First-principles data

Rh5Ta2Ti in Pbam, orthorhombic
functional: r²SCAN
reflectance (450 nm): 56 %
reflectance (550 nm): 52 %
reflectance (633 nm): 54 %
reflectance (650 nm): 54 %

Pt2CeSi2 in P4/nmm, tetragonal
functional: r²SCAN
states at the Fermi level per eV per atom of its element (Ce 5d): 0.50
states at the Fermi level per eV per atom of its element (Ce 4f): 1.04
states at the Fermi level per eV per atom of its element (Pt 5d): 0.28
states at the Fermi level per eV per atom of its element (Si 3p): 0.30

Mo2Ti4C3P3 in C2/c, monoclinic
functional: r²SCAN
permittivity at 633 nm (ε1): 3.5
permittivity at 633 nm (ε2): 22

Sc2SrSi3O10 in P2_1/m, monoclinic
functional: r²SCAN
mean Bader basin volume (Sr): 17.7 Å³
mean Bader basin volume (Sc): 8.7 Å³
mean Bader basin volume (Si): 2.7 Å³
mean Bader basin volume (O): 14.9 Å³